First-principles data

With ωB97M-V//PBE0-D3(BJ), we obtain for the gas-phase reaction Bi(SiMe3)3 → Bi(SiMe3)2 + SiMe3 (remark: not checked against measurements) a bond dissociation enthalpy, ΔH_298 of 241.2 kJ/mol, a Gibbs free energy of reaction at 298 K and 1 bar of 181 kJ/mol, a Gibbs free energy of reaction at 500 K and 1 bar of 138 kJ/mol and a Gibbs free energy of reaction at 700 K and 1 bar of 96 kJ/mol.